We ran r²SCAN on RuMoZr (I4mm) and found that its resistivity ρ at 300 K is 30.6 μΩ-cm.
We ran GGA-PBEsol on Mo2Al (I4/mmm) and found that its resistivity ρ at 300 K is 40.6 μΩ-cm.
We ran GGA-PBEsol on MoTiGeSi3 (C2) and found that its resistivity ρ at 300 K is 29.9 μΩ-cm.
When ZrSc4Al (P4/mmm) is calculated with r²SCAN, the resistivity ρ at 300 K is 89.9 μΩ-cm.